the Mg₃S₂Se(010) surface in Cc (18.3-Å-thick slab) was studied in r2SCAN, where its conduction band minimum below the vacuum level equals 2.93 eV. A two-dimensional structure of ThOPo in P4/nmm (2L) was studied in optPBE-vdW, where its conduction band minimum below the vacuum level equals 4.51 eV. A sheet of LaH2Cl was studied in HSE12s, where its conduction band minimum below the vacuum level equals 3.54 eV. Within LAK, a two-dimensional structure of SnBiSbTe₄ in P2/m (1 layer thick) is found to have a conduction band minimum below the vacuum level of 4.02 eV. Within revTPSS, the LiAlSe₂(010) surface in Pna2₁ (12.4-Å-thick slab) is found to have a conduction band minimum below the vacuum level of 3.09 eV. Within r2SCAN, the Cs₄RuO₄(100) surface in I4/m (8.5-Å-thick slab) (remark: not the ground state) is found to have a conduction band minimum below the vacuum level of 0.91 eV. Within HISS+SOC, the Pb₄Cd₂S₃Se₃(010) surface in C2/m (12.4-Å-thick slab) is found to have a conduction band minimum below the vacuum level of 3.71 eV. The (100) surface of Ca2SnO4 in Pbam (11.5 Å film) was studied in HSE06, where its conduction band minimum below the vacuum level equals 3.48 eV. Within r2SCAN, the AgZnPS₄(100) surface in I4̄ (14.2-Å-thick slab) is found to have a conduction band minimum below the vacuum level of 3.53 eV. the AlB₂As₃(100) surface in I4̄m2 (3.5-Å-thick slab) was studied in PBEsol, where its conduction band minimum below the vacuum level equals 4.05 eV. Within PBEsol+D3(BJ), neutral antisite Se on the Te sublattice (Se_{Te}) (site 1 of 4) in a sheet of BiSbTe₂Se (20 atoms per supercell) (remark: doubtful) is found to have a conduction band minimum below the vacuum level of 4.82 eV. the MgVO₃(010) surface in Cmcm (10.1-Å-thick slab) was studied in r2SCAN, where its conduction band minimum below the vacuum level equals 3.63 eV. Within rev-vdW-DF2, a sheet of SrHI in P4/nmm (2 layers) is found to have a conduction band minimum below the vacuum level of 2.69 eV. Within HSE06, the SrNiF₄(010) surface in Cmc2₁ (14.3-Å-thick slab) (remark: not the ground state) is found to have a conduction band minimum below the vacuum level of 2.14 eV. the CsNaPtAs₂(100) surface in Cmcm (13.6-Å-thick slab) was studied in rMS-RPBEl, where its conduction band minimum below the vacuum level equals 1.80 eV. Within HISS+SOC, the (11-20) surface of Cd4ZnS4Te in R3m (8.3 Å film) is found to have a conduction band minimum below the vacuum level of 3.74 eV. Within LDA, the ScIn₂N₃(010) surface in Immm (9.3-Å-thick slab) is found to have a conduction band minimum below the vacuum level of 3.80 eV. the Ca₂Ni₃O₈(110) surface in C2/m (15.0-Å-thick slab) was studied in HSEsol, where its conduction band minimum below the vacuum level equals 4.49 eV. the KLi₂SbSe₄(100) surface in I4̄2m (7.0-Å-thick slab) was studied in PBEsol, where its conduction band minimum below the vacuum level equals 4.18 eV. the In₅PAsSb₃(010) surface in Imm2 (4.5-Å-thick slab) was studied in optPBE-vdW, where its conduction band minimum below the vacuum level equals 4.17 eV. Within HSE12s, the Mg₂Cd₃S₅(100) surface in I4̄m2 (6.1-Å-thick slab) is found to have a conduction band minimum below the vacuum level of 3.45 eV. Within HISS, the (100) surface of YSc2N3 in Pmmn (6.5 Å film) is found to have a conduction band minimum below the vacuum level of 1.55 eV. A two-dimensional structure of MgGeF₄ in P1 (2L) was studied in LDA, where its conduction band minimum below the vacuum level equals 2.40 eV. The (100) surface of Sr2MgRhO6 in I4/m (11.0 Å film) was studied in HSE06 (remark: not the ground state; doubtful), where its conduction band minimum below the vacuum level equals 4.93 eV. Within LDA, a sheet of In3GaSe2S2 in Pm (2 layers) (remark: doubtful) is found to have a conduction band minimum below the vacuum level of 5.09 eV. The (010) surface of SrSO3 in P21/m (10.5 Å film) was studied in r2SCAN+D4, where its conduction band minimum below the vacuum level equals 1.49 eV. the B₄P₂AsSb(112̄0) surface in R3m (8.4-Å-thick slab) was studied in HISS, where its conduction band minimum below the vacuum level equals 4.43 eV. Neutral antisite Cl on the Co sublattice (Cl_{Co}) in a sheet of CoCl₃ (32 atoms per supercell) was studied in HSE06, where its conduction band minimum below the vacuum level equals 6.45 eV. Within r2SCAN+D3(BJ), a two-dimensional structure of AsSe₂ in C2/m (2L) (remark: doubtful) is found to have a conduction band minimum below the vacuum level of 4.08 eV. Within optPBE-vdW, the m-ZrO₂(110) surface (3.6-Å-thick slab) is found to have a conduction band minimum below the vacuum level of 2.85 eV. Measurements on ZrO2 (phase not stated) find an electron affinity of 2.4 eV. A two-dimensional structure of SbSeO in C2 (2L) was studied in HSE06+D3(BJ), where its conduction band minimum below the vacuum level equals 3.46 eV. Within PBEsol, the InSbO₃(112̄0) surface in R3m (11.9-Å-thick slab) (remark: doubtful: the cells may differ in a second way, such as a distortion that only some of them made, so their differences needn't come from the stated change) is found to have a conduction band minimum below the vacuum level of 4.03 eV.